Simulation summary

Formula & Symmetry & System & measured & Theory & Result \\
\hline
Na3NbO8 & #121 & - & - & r²SCAN & average electron effective mass 2.56 mₑ \\
zirconium carbide (ZrC) & #225 & in the unit cell of TaC & unstrained ZrC (cubic, Fm-3m): bulk modulus = 223 GPa (293 K, polycrystal average from single-crystal data) & PBE & bulk modulus B_0 392 GPa \\
YInN2 & #129 & - & - & PBE & lowest optical phonon frequency at Γ (imaginary shown as negative) 89.22 cm^-1 \\
Pb2Bi2Te5 & #8 & - & Pb2Bi2Te5 (P-3m1): formation enthalpy = -225 kJ/mol, or -0.259 eV/atom & PET-MAD-S 1.6 (machine-learned potential) & heat of formation -0.34 eV/atom \\